DFT results

1. Au substituting for W in amorphous Ru46W28N26, average over sites: PBEsol on r²SCAN geometries (remark: not checked against measurements; a learned potential made the glass; only 2 sites gave a value; sites were chosen for an easy hop of the host's atom) hopping barrier to a neighbouring vacant W site 1.22 eV
2. P substituting for W in amorphous W64B20N16, average over sites: r2SCAN meta-GGA (remark: not checked against measurements; a learned potential made the glass; some hops don't start from their lowest state; sites were chosen for an easy hop of the host's atom) hopping barrier to a neighbouring vacant W site 0.43 eV
3. Mg substituting for W in amorphous W50Si20N30, average over sites: r2SCAN meta-GGA (remark: not checked against measurements; a learned potential made the glass; other atoms move most in some hops; some hops end in hardly any well; sites were chosen for an easy hop of the host's atom) hopping barrier to a neighbouring vacant W site 0.41 eV
4. Re substituting for W in amorphous W4N, average over sites: r2SCAN meta-GGA (remark: not checked against measurements; a learned potential made the glass; sites were chosen for an easy hop of the host's atom) hopping barrier to a neighbouring vacant W site 1.00 eV
5. Zr substituting for W in amorphous Ni55W45, average over sites: RPBE on r²SCAN geometries (remark: not checked against measurements; a learned potential made the glass; some hops end in hardly any well; only 1 site gave a value; sites were chosen for an easy hop of the host's atom) hopping barrier to a neighbouring vacant W site 0.40 eV
6. P substituting for W in amorphous W50Si20N30, average over sites: r2SCAN meta-GGA (remark: not checked against measurements; a learned potential made the glass; some hops don't start from their lowest state; sites were chosen for an easy hop of the host's atom) hopping barrier to a neighbouring vacant W site 0.77 eV